First-principles data

Calculations on a two-dimensional structure of tin diselenide (SnSe2) (+1.2% biaxial strain in its plane) with DFT (LDA) yield a lowest Γ-point phonon frequency excluding acoustic modes (imaginary reported as negative) of 110.6 cm-1.

With EAM (force field), we obtain for AgCu2Co (P-6m2) a lowest Γ-point phonon frequency excluding acoustic modes (imaginary reported as negative) of 51.32 cm-1.

Calculations on WSTe (R3m) (+0.5% biaxial strain in the (0001) plane) with optB88-vdW yield a lowest Γ-point phonon frequency excluding acoustic modes (imaginary reported as negative) of 147.6 cm-1.

With DFT-PBE, we obtain for MoRu2Al (Fm-3m) (at 9 GPa) a lowest Γ-point phonon frequency excluding acoustic modes (imaginary reported as negative) of 160.8 cm-1.

With DFT-PBEsol, we obtain for LuCu2Tl (Fm-3m) a lowest Γ-point phonon frequency excluding acoustic modes (imaginary reported as negative) of 110.1 cm-1.

With PET-OMat-S (machine-learned potential), we obtain for SrAlSn (P-6m2) (on the lattice of SrAlGe) a lowest Γ-point phonon frequency excluding acoustic modes (imaginary reported as negative) of -62.84 cm-1.

Calculations on Mg3Co5O8 (Pm) with SevenNet-0 (machine-learned potential) (remark: not the ground state) yield a lowest Γ-point phonon frequency excluding acoustic modes (imaginary reported as negative) of 80.83 cm-1.

Calculations on Au2In (I4/mmm) (on the lattice of Au2Al) with MACE-MPA-0 (machine-learned potential) yield a lowest Γ-point phonon frequency excluding acoustic modes (imaginary reported as negative) of 121.2 cm-1.

Calculations on SnZn3Zr4O12 (Im-3) with MACE-MPA-0 (machine-learned potential) yield a lowest Γ-point phonon frequency excluding acoustic modes (imaginary reported as negative) of -122.2 cm-1.

With DFT-PBEsol, we obtain for Ga3AlAs4 (P3m1) (+3.6% uniaxial strain along [0001]) a lowest Γ-point phonon frequency excluding acoustic modes (imaginary reported as negative) of 48.74 cm-1.

Calculations on zirconium silicate (ZrSiO4) (F-43m) with DFT-PBEsol yield a lowest Γ-point phonon frequency excluding acoustic modes (imaginary reported as negative) of 48.69 cm-1 and a direction-averaged optical dielectric constant of 2.317. As measured, ZrSiO4 (phase not stated) has an electronic permittivity of 3.8 (refractive index squared).

With optB88-vdW, we obtain for TaNbP2 (P-6m2) a lowest Γ-point phonon frequency excluding acoustic modes (imaginary reported as negative) of 178.7 cm-1.

Calculations on indium monotelluride (InTe) (C2/m) with PET-MAD-S 1.6+D3(BJ) (machine-learned potential) (remark: doubtful: it relaxed to a cell whose proportions differ from the given one's by over 8%) yield a lowest Γ-point phonon frequency excluding acoustic modes (imaginary reported as negative) of 55.11 cm-1.

Calculations on bismuth sulfide (Bi2S3) (R-3m) with PBE+D3(BJ) yield a lowest Γ-point phonon frequency excluding acoustic modes (imaginary reported as negative) of 43.19 cm-1.

Calculations on Cd2SeTe (P-4m2) (-2.4% biaxial strain in the (001) plane) with PBE+D3(BJ) yield a lowest Γ-point phonon frequency excluding acoustic modes (imaginary reported as negative) of 29.59 cm-1.

With PET-MAD-S 1.6 (machine-learned potential), we obtain for HfZrN2 (P4/mmm) a lowest Γ-point phonon frequency excluding acoustic modes (imaginary reported as negative) of 147.4 cm-1.